4H-SiC (P63mc) with Al on 1.56% of the Si sites (7.6×10²⁰ cm⁻³), periodic array of neutral dopants, site beside 4 C (hexagonal), at the undoped r2SCAN lattice, site symmetry 3m, no spin-orbit coupling; HSE06 on r2SCAN geometries (remark: this method missed its lab check; another form is close in energy, and other methods may prefer it); optical effective mass (undoped host with as many holes in rigid bands) 1.06 m_e; unscreened plasma energy (undoped host with as many holes in rigid bands) 0.993 eV
electron-induced dipolar dissociation of gaseous HCNH into H⁻ and HCN⁺, parent molecule: iminomethyl radical; ωB97M-V//ωB97X-D3(BJ) (remark: not checked against measurements); thermochemical threshold energy at 0 K 13.40 eV
clean α-Al2O3(0001) surface, ordered monolayer of the alcohol C10H5F17O (R-OH → RO* + H*, R = 1H,1H,2H,2H-perfluorodecyl, H* on a surface anion), 2.04 molecules/nm², 2 per cell; BEEF-vdW on rev-vdW-DF2 geometries (remark: this kind of calculation missed its lab check; such changes were mostly too negative; a surface atom has sunk, which raises the work function, and another form may be as low); change in work function on coating (the step in the vacuum level, with no band bending) 0.26 eV
the reaction AlClF2* → AlF2* + Cl* on Al/Co-terminated CoAl(110); r2SCAN+rVV10//rev-vdW-DF2 (remark: the same calculation in rev-vdW-DF2 missed its lab check; the slab's lower magnetic state isn't used); activation barrier from the adsorbed reactant 0.09 eV; energy of the transition state relative to the gas-phase reactant -2.18 eV
amorphous InGaZnO4 (cooled at 270 K/ps), O atom (bonded to 2 Ga and 1 Zn at 1.89 to 2.03 Å), defect-free, quenched sample 7; HSE06 on r2SCAN geometries (remark: such values missed their lab check; a learned potential made the glass; the sign means little, as η is near 1); quadrupole coupling C_Q of ¹⁷O 5.14 MHz
gas-phase reaction Ti(nPr)(NMe2)3 → TiH(NMe2)3 + propene; ωB97M(2)//PBE0-D3(BJ) (remark: not checked against measurements); activation enthalpy at 298 K (one step) 143.9 kJ/mol
hydrogen-passivated silicon (001) 2×1 surface having SB steps with rebonded edge atoms, reaction H(g) + H* → H2(g) (abstraction by a radical) at a surface Si atom that is rebonded to a step, 4.73 nm² supercell; RPBE//r2SCAN+rVV10 (remark: not checked against measurements); reaction energy (from the separated reactants to the separated products) -1.22 eV; reaction energy (from the separated reactants to the adsorbed products, before desorption) -1.22 eV; desorption energy of the gaseous product 0.00 eV
OH-terminated SiO2(101) (α-cristobalite, single silanols, 4.9 OH nm⁻²), etch step (*O)SiF3 + CF2(g) → SiF3-CF2-*O (CF2 inserting into the Si-O back bond; once the site has reacted with 2 HF), cell area 1.63 nm²; HSE06-D3(BJ)//r2SCAN+rVV10 (remark: not checked against measurements); adsorption energy before reaction (negative if bound) -0.34 eV; reaction energy (from the separated reactants to the product) -0.83 eV; reaction energy (from the separated reactants to the product, at the best site found) -1.00 eV
half-Heusler MgNiSb (F-43m), averaged over orientations, single crystal with fully diffuse surfaces; r2SCAN + a Boltzmann size-effect model (remark: not checked against measurements; its bulk resistivity comes from a calculation that missed its lab check); square-wire resistivity at 295 K (5 nm wide) 29.3 μΩ cm; square-wire resistivity at 295 K (10 nm wide) 18.9 μΩ cm; square-wire resistivity at 295 K (20 nm wide) 13.6 μΩ cm; square-wire resistivity at 295 K (50 nm wide) 10.4 μΩ cm
electron-impact dissociative attachment of CH3CF2 gas forming CH3CF and F⁻, parent molecule: 1,1-difluoroethyl radical; r2SCAN-D4//ωB97X-D3(BJ) (remark: not checked against measurements); thermochemical threshold energy at 0 K 1.70 eV
aqueous reaction HF + H4O6Si2 (SMILES O[Si]1(O)O[Si](O)(O)O1) → Si(OH)3(OSiF(OH)2), undissociated species, c = 1 mol/L, pure H2O as implicit solvent only; r2SCAN-D4/SMD//B3LYP-D4 (remark: checked against only a few measurements; the continuum hydrates HF too weakly); Gibbs energy of reaction at 25 °C -116.9 kJ/mol
Ag in place of one Si atom 0.5 Å below the Si-terminated tetragonal WSi2(112) surface; BEEF-vdW on rescaled rev-vdW-DF2 geometries (remark: the same calculation in rev-vdW-DF2 missed its lab check on pure metals); substitution energy (Ag taken from solid Ag, Si returned to solid Si) 0.44 eV; segregation energy (from the like site 4.4 Å deep, negative if this site is favored) -2.72 eV